Simulation summary

## free-standing (100) film of 7 cation layers cut from body-centred tetragonal (P42/mnm) AlN, orientation given in the axes of a 5.3 × 5.3 × 3.1 Å cell, both faces clean
r2SCAN+rVV10 results
remark: not checked against measurements
avg. bond length of surface N (CN = 3): 1.79 Å
average net atomic charge (Bader) of surface nitrogen with 3 cation neighbors: -2.35 e
avg. bond length of surface N (CN = 4): 1.88 Å
average net atomic charge (Bader) of surface nitrogen with 4 cation neighbors: -2.42 e

## a free-standing (10-10) film of 6 cation layers cut from wurtzite (P63mc) GaN, 2×1 cell, with 1 H2O taken up on each face per 33 Å² cell
r2SCAN+rVV10 results
remark: not checked against measurements
avg. bond length of surface N (CN = 3): 1.88 Å
average net atomic charge (Bader) of surface nitrogen with 3 cation neighbors: -1.59 e
avg. bond length of surface N (CN = 4): 1.97 Å
average net atomic charge (Bader) of surface nitrogen with 4 cation neighbors: -1.60 e
mean surface M–(μ_2-NH2) distance: 2.10 Å
average Bader charge of surface NH2 bonded to 2 cations: -0.52 e